First-principles data

fluorinated ZnO(10-10) (wurtzite, rearranged, with F) + 4.5 adsorbed HF per nm², 1.34 nm² supercell by r2SCAN+rVV10 (remark: a rebuilt layer, which a real surface needn't reach; from a provisional projection) → mean ICOHP of the intact back bonds to Zn before the modification (surface O bonded to 1 H of the added atoms) -2.25 eV, mean ICOHP of the intact back bonds to Zn after the modification (surface O bonded to 1 H of the added atoms) -1.69 eV